r2SCAN meta-GGA predicts that the (0001) surface of Na2CuIn2 (space group R-3m) has an E_surf of 0.2 J m⁻².
r2SCAN meta-GGA predicts that tetragonal Cr2MnFeAl2 (space group P4mm, No. 99) has a mass per unit volume of 5.44 g/cm^3, an E_compound − E_competing phases of 124 meV atom⁻¹, a crystal binding energy relative to isolated atoms of 3.75 eV atom⁻¹ and a Fermi-level density of states of 0.44 per eV per atom.
r2SCAN meta-GGA predicts that Zr2RuAl3 (space group P63/mmc) has a compression modulus of 145 GPa.
r2SCAN meta-GGA gives the (201) surface of Zr2NbGe2 (space group P4/mbm) a WF of 4.2 eV.